First-principles data

DFT-PBEsol gives ScHf2Ru9 (No. 166) a DOS near EF (about ±0.4 eV) of 1.178 states/eV per atom.
DFT-HSE06 gives Cs6OSe2 (No. 164) a CBM effective mass of 0.33 m₀.
DFT-PBEsol gives CaCuAsF (No. 129) (+1% uniaxial deformation along [100], cell otherwise fixed) a DOS near EF (about ±0.2 eV) of 0.411 states/eV per atom, a strain-induced change in total energy of 0.727 meV per atom and an axial stress under uniaxial loading (tensile positive) of 1.034 GPa.
DFT (LDA) gives Rb2GeBr3Cl2I (P1) a CBM effective mass of 0.93 m₀.
r2SCAN+D3(BJ) predicts that N (No. 136) (2 GPa) has an orientationally averaged effective hole mass (harmonic average) of 3.799 m₀.
TASK gives Li3NbO4 (I-43m) a computed bandgap of 5.11 eV.
GFN1-xTB (tight binding) gives Pb3HgSe2Te2 (R-3m) a single-crystal elastic constant C44 of 78.81 GPa, a Poisson's ratio (Voigt–Reuss–Hill average) of 0.302, an aggregate compressional wave velocity VP of 3.840 km s⁻¹, a S-wave velocity of the polycrystalline material of 2.047 km s⁻¹ and a Debye temperature from elastic constants of 226.3 K.
rev-vdW-DF2 gives BS (No. 194) a ΔEf of 0.77 eV per atom.